First-principles data

HSE06 + one-dimensional multiphonon theory predicts that Al on Hf's site next to interstitial H in monoclinic HfO2 in P21/c (net spin 1 μB at charge -1 and 0 μB at charge -2, in a metastable form at charge -1) (remark: one charge is never the lowest (negative U); it has rearranged away from the named sites; one vibration describes it poorly; the host also self-traps holes; from an extrapolated curve; other routes probably dominate; near or past the s-wave limit, so it only shows fast capture; depends on where the coupling is taken; such values missed their lab check badly, and real capture can be far faster) has a direct multiphonon capture cross-section at 300 K (hole capture at charge -2) of 1.6e-16 cm², a direct multiphonon capture cross-section at 150 K (hole capture at charge -2) of 1.1e-16 cm², a direct multiphonon capture cross-section at 450 K (hole capture at charge -2) of 3.2e-16 cm², a direct multiphonon capture coefficient at 300 K (hole capture at charge -2) of 1e-09 cm³/s and an activation energy of the capture cross-section near 300 K (hole capture at charge -2) of 0.04 eV.